Computed values

Crystal  System  Theory  Remark  Activation barrier from the separately adsorbed reactants [eV]
the reaction RhF6* + Si* → RhF5* + SiF* on Rh(111) precovered with 9.9 Si per nm²  1.01 nm² cell  RPBE//rev-vdW-DF2  an adsorbed state may be short-lived; it may split as it lands; the surface itself rearranges; only an estimate, as no saddle converged  0.48
reaction Ir(C2H4)2(acac)* + O* → Ir(CH3C(O)CHC(CH2)O)(C2H4)2* + OH* on Ir(100)  acac: acetylacetonate  RPBE//rev-vdW-DF2  -  0.79
reaction Ru(EtCp)(dmpd)* + H* → Ru(dmpd)* + EtCpH* on Ru(10-11)  EtCpH: 1-ethylcyclopentadiene, dmpd: 2,4-dimethylpentadienyl  optB88-vdW//rev-vdW-DF2  the same calculation in rev-vdW-DF2 missed its lab check; the path may rise further; only an estimate, as no saddle converged  1.38